Compound  Case  Theory  Remark  Intensity-weighted mean harmonic frequency [cm-1]
otherwise H-covered Si(110)  band of the Si-H stretch of SiH bonded to three Si (3 modes per cell) at the reacting site after the step PH3(g) → PH2* + H* (at two bonded surface atoms (bare Si and bare Si)), 1.3 nm² cell  rev-vdW-DF2  the product may have lower forms  2085